DFT-PBEsol run on Hf₆PtBi in Pm-3 finished: density of states within about 0.4 eV of the Fermi level = 0.845 states/eV per atom